Task: estimate the PBEsol on r2SCAN+rVV10 geometries result for a free-standing (112) film of 8 cation layers cut from tetragonal (P42/nmc) Hf0.5Zr0.5O2 (indexed on a 3.6 × 3.6 × 5.2 Å cell, Hf and Zr in alternate planes, with 1 × (O replaced by NH) on each face per 37 Å² cell) (remark: not checked against measurements; it may have no barrier to the lower form; rough, as the bare film leaves this phase; only metastable).
Answer: reaction energy ΔE per replacement of O with NH on the pristine film, consuming NH₃ and releasing H₂O (negative if favourable) 1.148 eV